Computed values

When Si(OEt)4 adsorbed on fluorinated wurtzite ZnO(10-10), with 11.9 F per nm² (coverage 0.50 per nm², intact) is calculated with r2SCAN+rVV10 (remark: the surface is metastable, as it has a lower form; a bond of the surface opens), the minimum O-Zn distance between adsorbate O and surface Zn is 2.00 Å, the largest adsorption-induced change in C-O bond length is 0.059 Å, the largest adsorption-induced change in Si-O bond length is 0.046 Å and the largest Δr(C–C) upon adsorption is -0.010 Å.